When CuNiSnS4 [Imma] is calculated with r²SCAN with spin–orbit coupling, the anisotropy constant K is 0.047 MJ/m³ and the magnetocrystalline anisotropy energy is 0.038 meV per magnetic atom.

When EuGa2As2O7 [R32] is calculated with r²SCAN with spin–orbit coupling, the anisotropy constant K is 0.21 MJ/m³ and the magnetocrystalline anisotropy energy is 0.26 meV per magnetic atom.

We ran r²SCAN+rVV10 on tetragonal iron palladium (001)/cubic Co2FeSi(100) and found that its work of separation W_sep is 6.47 J/m² and its work function of FePd minus that of Co2FeSi is 0.07 eV.

We ran r²SCAN with spin–orbit coupling on ScHf5Co6 [Immm, no. 71] and found that its Sc orbital moment for magnetization along the c axis is -0.019 Bohr magnetons and its orbital magnetic moment of scandium with spins along the b axis is -0.019 Bohr magnetons.

When AgHgAsS3 [Cc] is calculated with r2SCAN meta-GGA, the one-dimensional r.m.s. amplitude of vibration of silver atoms at 298 K is 0.184 angstrom, the one-dimensional r.m.s. amplitude of vibration of mercury atoms at 298 K is 0.177 angstrom, the one-dimensional r.m.s. amplitude of vibration of arsenic atoms at 298 K is 0.119 angstrom and the one-dimensional r.m.s. amplitude of vibration of sulfur atoms at 298 K is 0.124 angstrom.

We ran r²SCAN with spin–orbit coupling on Sc5MnCo6 [Immm, no. 71] and found that its anisotropy constant K is 0.064 MJ/m³, its magnetocrystalline anisotropy energy is 0.010 meV per magnetic atom, its anisotropy field Ba is 0.44 T, its hardness parameter κ is 0.78 and its upper limit of the energy product is 27 kJ/m³.

When MnFeZn2 [I4/mmm, no. 139] is calculated with r²SCAN with spin–orbit coupling, the Mn orbital moment for magnetization along the c axis is 0.011 Bohr magnetons, the Fe orbital moment for magnetization along the c axis is 0.053 Bohr magnetons, the Zn orbital moment for magnetization along the c axis is -0.002 Bohr magnetons, the m_orb(Mn) for M ∥ a is 0.007 Bohr magnetons, the m_orb(Fe) for M ∥ a is 0.054 Bohr magnetons and the m_orb(Zn) for M ∥ a is -0.003 Bohr magnetons.

When PuNF [P4/nmm, no. 129] is calculated with r2SCAN meta-GGA, the computed bandgap energy is 0.55 eV.

We ran r²SCAN+rVV10 with HSE06 band edges on the O vacancy in Ba5P2O2 [Ima2, no. 46] (Wyck. 4a, frac. coords. 0 0 0.4, most defect-favoring growth limit) and found that its formation energy in the +2 charge state with the Fermi level at the valence band maximum is -1.45 eV, its formation energy in the +1 charge state with the Fermi level at the valence band maximum is -0.93 eV, its formation energy in the 0 charge state with the Fermi level at the valence band maximum is 0.56 eV and its formation energy in the -1 charge state with the Fermi level at the valence band maximum is 2.31 eV.

When Sc2HfIr [Cmcm, no. 63] is calculated with r2SCAN meta-GGA, the Ir-site Vzz is 33.4 ×10²¹ V/m², the ηQ(Ir) is 0.19, the Ir NQCC (absolute value) is 660 MHz and the highest NQR transition frequency for Ir is 332 MHz.

We ran r²SCAN with spin–orbit coupling on Ca2CoCu3Ge4 [P-4m2] and found that its anisotropy constant K is 0.0069 MJ/m³ and its magnetocrystalline anisotropy energy is 0.0074 meV per magnetic atom.

When the Nb vacancy in fergusonite YNbO4 [C2/c, no. 15] is calculated with r²SCAN with HSE06 band edges, the trap level Et − Ev (+3/+2) is 0.64 eV.

We ran r²SCAN+rVV10 with HSE06 band edges on a vertical bismuth telluride/MoSSe heterostructure of monolayers (remark: this method failed a lab check: barrier for holes) and found that its barrier height for holes going from MoSSe to Bi2Te3 is -0.015 eV.

We ran HSE06 with spin–orbit coupling on hole carriers in AgCu2PS4 [I-42m, no. 121] and found that its peak thermoelectric power factor per relaxation time at 300 K is 46 ×10¹⁰ W/(m K² s), its peak thermoelectric power factor per relaxation time at 600 K is 77 ×10¹⁰ W/(m K² s) and its peak thermoelectric power factor per relaxation time at 900 K is 86 ×10¹⁰ W/(m K² s).

When the GeSn (12.5% Sn)/germanium heterojunction grown on Ge(001) is calculated with HSE06 with spin–orbit coupling (remark: the electron barrier from the first layer into the second missed its lab check), the barrier height for electrons going from Ge0.875Sn0.125 to Ge is 0.028 eV, the barrier height for holes going from Ge0.875Sn0.125 to Ge is 0.226 eV and the computed band gap Eg of Ge0.875Sn0.125 is 0.461 eV.

We ran DD-RSH-CAM on a W atom occupying a Ta lattice site in trirutile ZnTa2O6 and found that its trap depth Ec − Et (−2/−3) is 0.42 eV.

We ran r²SCAN with HSE06 band edges on a Ta atom occupying a W lattice site in BaWO4-II (Wyckoff position 4e (0.01, 0.16, 0.42), at the chemical potential limit most favorable to the defect) (remark: further charges may be stable) and found that its formation energy in the 0 charge state with the Fermi level at the valence band maximum is 1.81 eV and its formation energy in the -1 charge state with the Fermi level at the valence band maximum is 3.04 eV.

When the 193Ir Mössbauer resonance in TiIrPtAl [I-4m2, no. 119] is calculated with r2SCAN meta-GGA, the Ir Mössbauer ΔEQ is -1.18 mm/s, the Ir-site Vzz is -7.67 ×10²¹ V/m² and the ηQ(Ir) is 0.00.

We ran r²SCAN with spin–orbit coupling on n-type carriers in La3Si3Cl2 [C2/m, no. 12] (remark: The undoped crystal's own electrons and holes change the coefficient by 10 μV/K or more up to 10²¹ per cm³ at 300 K, up to 10²¹ at 600 K and up to 10²¹ at 900 K, and the second set's often at heavier doping and lower temperature too. Those values hang on the overlap, and on giving electrons and holes the same relaxation time. r2SCAN can close a real gap. HSE06 gives these bands no gap) and found that its S at carrier concentration 1e+18 cm⁻³ and T = 600 K is -15 uV/K, its S at carrier concentration 1e+19 cm⁻³ and T = 600 K is -15 uV/K and its S at carrier concentration 1e+20 cm⁻³ and T = 600 K is -14 uV/K.

We ran r²SCAN+rVV10 with HSE06 band edges on a cubic indium antimonide (110)/orthorhombic yttrium scandate (001) stack (remark: this method missed its lab check) and found that its barrier height for electrons going from YScO3 to InSb is -3.33 eV.

When VCo2Ir [P4/mmm, no. 123] is calculated with r2SCAN meta-GGA, the Ir-site Vzz is -8.36 ×10²¹ V/m², the ηQ(Ir) is 0.00, the Ir NQCC (absolute value) is 165 MHz and the highest NQR transition frequency for Ir is 82.5 MHz.

We ran r2SCAN meta-GGA on LaNiIrAs2 [P4/nmm, no. 129] and found that its Ir-site Vzz is -7.71 ×10²¹ V/m², its ηQ(Ir) is 0.00, its Ir NQCC (absolute value) is 152 MHz and its highest NQR transition frequency for Ir is 76.1 MHz.

When an O antisite on the N site in Ti3O3N2 [Cm, no. 8] (2a site (0.82, 0, 0.06), in equilibrium with the host's decomposition products) is calculated with r²SCAN with HSE06 band edges (remark: further charges may be stable), the formation energy with the Fermi level at midgap is -1.06 eV.

We ran r2SCAN meta-GGA on the 197Au Mössbauer resonance in Sr3Au4In [Immm, no. 71] and found that its Au Mössbauer ΔEQ is -3.29 mm/s, its Au-site Vzz is -30.7 ×10²¹ V/m² and its ηQ(Au) is 0.26.

We ran r²SCAN with HSE06 band edges on a vanadium atom occupying a Si lattice site in Ba3SiO5 [I4/mcm, no. 140] and found that its emission FWHM at 300 K for hole capture in charge state 0 is 0.74 eV.

When VPd6Sb [P4/mmm] is calculated with r²SCAN with spin–orbit coupling, the V orbital moment for magnetization along the c axis is 0.002 Bohr magnetons, the Sb orbital moment for magnetization along the c axis is 0.002 Bohr magnetons, the m_orb(V) for M ∥ a is 0.015 Bohr magnetons and the m_orb(Sb) for M ∥ a is 0.000 Bohr magnetons.

We ran r²SCAN with HSE06 band edges on an In antisite on the N site in cubic InN (Δμ from equilibrium with the host's decomposition products) (remark: further charges may be stable) and found that its formation energy in the +4 charge state with the Fermi level at the valence band maximum is 0.74 eV, its formation energy in the +3 charge state with the Fermi level at the valence band maximum is 1.12 eV and its formation energy in the +2 charge state with the Fermi level at the valence band maximum is 1.54 eV.

We ran r²SCAN with HSE06 band edges on a S atom occupying an O lattice site in mazorite (Ba3(PO4)2) (6c site (0, 0, 0.33), most favorable growth conditions for this defect) and found that its formation energy in the +1 charge state with the Fermi level at the valence band maximum is -0.48 eV and its formation energy in the 0 charge state with the Fermi level at the valence band maximum is 0.77 eV.

When Hf2Pd4Au3 [C2/m, no. 12] is calculated with r2SCAN meta-GGA, the ηQ(Hf) is 0.07.

We ran r²SCAN with HSE06 band edges on a Hf antisite on the Mg site in Mg2HfO4 [C2/m, no. 12] (remark: further charges may be stable) and found that its emission FWHM at 300 K for hole capture in charge state +1 is 0.78 eV.

When BaNiCrS3 [Cmcm, no. 63] is calculated with r²SCAN with spin–orbit coupling, the anisotropy constant K is 0.20 MJ/m³ and the magnetocrystalline anisotropy energy is 0.075 meV per magnetic atom.

When the 237Np Mössbauer spectrum of Np(HPO3)2 [P-3m1] is calculated with r²SCAN+rVV10, the neptunium isomer shift referenced to NpAl2 is -8 mm/s.